Simulation summary

formula & space group & method & V/N [Å³/atom] \\
\hline
Y$_2$LuScO$_6$ & No. 156 & PBE & 12.9 \\
NiCu5 & C2/m & EAM (force field) & 11.7 \\